| Crystal | Symmetry | System | Functional | Isotropic part of the surface stress tensor (positive for tension) [N/m] |
|---|---|---|---|---|
| ordered Ga$_{0.5}$Al$_{0.5}$Sb | P$\bar{4}$m2 | (112) facet, top layer GaAlSb$_2$, then GaAlSb$_2$ | r2SCAN+rVV10 | 0.5 |
| Sc$_5$SbSe$_5$ | C2/m | (001) facet, top layer half a layer of Se, then Sc and Se | r²SCAN | 0.2 |
| Bi$_2$FeSbO$_8$ | Cmmm | (110) facet, top layer half a layer of Bi, then 2 O | r²SCAN | 1.8 |
| Na3NiH5 | Cmcm | (100) surface, ending in NaH over NaNiH3 | r²SCAN | 0.2 |
| Cr$_3$RhN (chromium rhodium nitride) | Pm$\bar{3}$m | (111) facet, top layer half a layer of N, then Cr$_3$Rh | r²SCAN | 1.2 |
| CsCl-type InTe | - | (210) facet, top layer half a layer of Te, then In | r2SCAN+rVV10 | 1.0 |
| BaCrN$_3$ (barium chromium nitride) | P2$_1$/m | (001) facet, top layer N, then N and Ba | r²SCAN | 0.6 |
| HoAu | Pm-3m | (100) surface, ending in half a plane of Au over Ho | r²SCAN | 0.4 |
| chalcopyrite CuInS$_2$ | I$\bar{4}$2d | (110) facet, top layer S, then CuIn | r²SCAN | 0.1 |
| AgZnGaSe$_3$ (silver zinc gallium selenide) | Cm | (010) facet, top layer AgZnGaSe$_3$, then AgZnGaSe$_3$ | r2SCAN+rVV10 | 0.7 |
| Zr$_3$NiPt$_2$ZnAl$_2$ | Amm2 | (010) facet, top layer Zr, then Pt | r²SCAN | 1.6 |
| Mo$_2$FeB$_2$ (molybdenum iron boride) | P4/mbm | (201) facet, top layer B, then Mo | r²SCAN | 3.8 |
| CoRhAs (cobalt rhodium arsenide) | Pnma | (100) facet, top layer Rh, then Co | r²SCAN | 0.2 |
| SmAuGe | P63mc | (10-10) surface, ending in half a plane of Sm over AuGe | r²SCAN | -0.7 |
| Ba$_4$O$_3$ (barium oxide) | R$\bar{3}$m | (01$\bar{1}$5) facet, top layer Ba, then O | r2SCAN+rVV10 | 0.9 |
| Eu-Cu-Al compound EuCu$_4$Al$_8$ | I4/mmm | (110) facet, top layer half a layer of EuCu$_2$, then 2 Al | r²SCAN | 1.3 |
| Co-Ir compound CoIr$_3$ | I4/mmm | (101) facet, top layer half a layer of Co, then Ir | r²SCAN | 2.1 |
| Pt$_3$Ge (platinum germanide) | C2/m | (001) facet, top layer half a layer of Pt, then Ge | r²SCAN | 1.7 |
| AgAuP$_3$ (silver gold phosphide) | C2/m | (111) facet, top layer half a layer of Ag, then P | r²SCAN | 0.5 |
| Y$_4$Ge$_3$ (yttrium germanide) | I$\bar{4}$3d | (100) facet, top layer half a layer of Ge, then 2 Y | r²SCAN | 0.2 |
| Co$_3$In$_2$S$_2$ (cobalt indium sulfide) | R$\bar{3}$m | (10$\bar{1}$1) facet, top layer half a layer of CoIn, then S | r²SCAN | 0.6 |
| Ru2AlSn | Fm-3m | (111) surface, ending in half a plane of Sn over Ru | r²SCAN | 3.4 |
| Ti4TaC4 | I4/m | (001) surface, ending in Ti4TaC4 over Ti4TaC4 | r²SCAN | 3.9 |
| Bi2NiCoO6 | P21/c | (10-1) surface, ending in 2 O over O | r²SCAN | -0.1 |
| Y2BiO2 | I4/mmm | (001) surface, ending in half a plane of Bi over Y | r²SCAN | -0.1 |
| CuSbF$_6$ | Fm$\bar{3}$m | (111) facet, top layer half a layer of Cu, then 3 F | r²SCAN | -0.3 |
| ordered Fe$_3$Ge$_{0.5}$Si$_{0.5}$ | P4/mmm | (101) facet, top layer half a layer of Fe, then 2 Fe and GeSi | r²SCAN | 0.8 |
| Ba-Au compound Ba$_3$Au$_2$ | R$\bar{3}$ | (10$\bar{1}$0) facet, top layer Ba$_2$Au, then Au | r²SCAN | 0.3 |
| Hf-Ta-Fe compound HfTaFe$_4$ | F$\bar{4}$3m | (110) facet, top layer half a layer of Fe, then HfTaFe$_2$ | r²SCAN | 1.8 |
| KCuO$_2$ (potassium copper oxide) | Cmcm | (010) facet, top layer K, then 2 O | r²SCAN | 0.3 |
| Rb2Gd4Cu4S9 | C2/m | (100) surface, ending in half a plane of S over Rb | r²SCAN | -0.2 |
| Lu$_2$BiO$_2$ (lutetium bismuth oxide) | I4/mmm | (101) facet, top layer half a layer of Bi, then O | r²SCAN | 1.1 |